According to DD-PBE0, interstitial H in amorphous In-Si-Zn oxide (In:Si:Zn = 3:1:2) (remark: a learned potential made the glass; not checked against measurements; some of its traps are shallow in r2SCAN, and may ionise in a larger cell) has a standard deviation among sites of the energy of the hydroxyl form with two neighbouring trapped electrons minus that of the hydride form in the -1 charge state of 0.37 eV.